{"formula": "hydrogen-covered Si₀.₅Ge₀.₅ (001) surface with 2×1 periodicity, apart from the reaction site, with in-plane lattice constrained to silicon (ε = −2.0%)", "case": "reaction SiHCl3(g) → SiHCl2* + Cl* (dissociative adsorption) at the two atoms of one dimer (bare Ge and bare Ge), 2.36 nm² cell", "xc": "HSE06-D3(BJ)//r2SCAN+rVV10 with a ωB97M-V cluster correction", "remark": "not checked against measurements; one random arrangement of the alloy", "adsorption energy before reaction (negative if bound) [eV]": -0.59, "energy of the product relative to the separated reactants [eV]": -1.75}
{"formula": "mixed NH₂- and H-terminated Si(100)-(2×1), one of each on every dimer, NH₂ all on one side of the dimer row", "case": "reaction N-H* + HfCl4 → N-HfCl3* + HCl (first ligand exchange), 1.18 nm² cell", "xc": "ωB97M-V//r2SCAN+rVV10", "remark": "not checked against measurements", "adsorption energy before reaction (negative if bound) [eV]": -2.04, "reaction energy ΔE, separated reactants → separated products [eV]": 0.37, "energy change from the separated reactants to the separated products, at the energetically preferred site found [eV]": -0.24, "reaction energy ΔE, separated reactants → adsorbed products (before desorption) [eV]": -0.73, "energy required to desorb the gaseous product [eV]": 1.10}
{"formula": "F-covered α-cristobalite SiO₂(101), 4.9 F per nm²", "case": "ligand transfer F* + SiHCl(CH3)2 → Cl* + SiHF(CH3)2, which hands Cl to a top Si atom (originally bonded to 3 O and 1 F), 1.63 nm² cell", "xc": "ωB97M-V//r2SCAN+rVV10 with a CCSD(T) cluster correction", "remark": "not checked against measurements", "adsorption energy before reaction (negative if bound) [eV]": -0.42, "overall reaction energy, separated reactants to separated products [eV]": 0.15, "reaction energy before product desorption, relative to the separated reactants [eV]": -0.14, "E_des(product) [eV]": 0.29}
{"formula": "α-AlF₃(011̄2) at the hexacoordinated surface site", "case": "ligand transfer F* + SiCl4 → Cl* + SiFCl3, which hands Cl to a top Al atom (originally bonded to 6 F), 1.92 nm² cell", "xc": "RPBE//r2SCAN+rVV10", "remark": "not checked against measurements", "adsorption energy before reaction (negative if bound) [eV]": 0.39, "overall reaction energy, separated reactants to separated products [eV]": -0.04, "reaction energy before product desorption, relative to the separated reactants [eV]": 0.02, "E_des(product) [eV]": -0.07}
{"formula": "β-Si3N4(10-10) with 4.5 NH2 and 4.5 NH per nm²", "case": "etch step (*N)3Si(NH2) + H2O(g) → (*N)2Si(NH2)(OH) + *NH (H2O breaking the Si-N back bond), 1.32 nm² cell", "xc": "r2SCAN+rVV10", "remark": "not checked against measurements", "reactant adsorption energy (negative if bound) [eV]": -0.61, "reaction energy ΔE at the best site identified (product minus isolated reactants) [eV]": -0.54}